Computed values

| crystal | space group | theory | remark | result |
|---|---|---|---|---|
| Ag2SiTe3 | Cmc21 | PBEsol | - | hole mass (harmonic mean over directions) 0.461 m_e; shear modulus (Hill average) 15.58 GPa; Young's modulus (Hill average) 42.29 GPa; Poisson's ratio (Hill average) 0.357; longitudinal speed of sound in a polycrystal 3.449 km/s |
| Li3H3As2 | Pm | r2SCAN | - | hole mass (harmonic mean over directions) 0.631 m_e |
| AuAlSe2 | R-3m | LDA | - | hole mass (harmonic mean over directions) 0.502 m_e |
| AgRbBi2S4 | C2 | TASK | - | hole mass (harmonic mean over directions) 0.887 m_e |
| Ba4SbSe2Br | I4/mmm | HISS | - | hole mass (harmonic mean over directions) 0.370 m_e |
| BaInBO3F2 | P63/m | r²SCAN+D4 | doubtful | hole mass (harmonic mean over directions) 2.937 m_e |
| Pb3SSe2 | P-3m1 | HSE06 | doubtful | hole mass (harmonic mean over directions) 0.135 m_e |
| CsCa2InCl6 | R3 | PBEsol | - | hole mass (harmonic mean over directions) 3.281 m_e; shear modulus (Hill average) 10.18 GPa; Young's modulus (Hill average) 26.77 GPa; elastic constant C11 39.22 GPa; elastic constant C12 22.06 GPa |
| NaLi2BiBr6 | R3 | AM05 | - | hole mass (harmonic mean over directions) 1.772 m_e |
| K2SrMgP2 | P-4m2 | mBJ | doubtful | hole mass (harmonic mean over directions) 6.438 m_e |
| RhAsTe | Pca21 | PBEsol | - | hole mass (harmonic mean over directions) 0.276 m_e; shear modulus (Hill average) 80.49 GPa; Young's modulus (Hill average) 201.8 GPa; Poisson's ratio (Hill average) 0.253; longitudinal speed of sound in a polycrystal 5.292 km/s |
| Ca3Nb2O8 | C2/m | r2SCAN | - | hole mass (harmonic mean over directions) 1.746 m_e |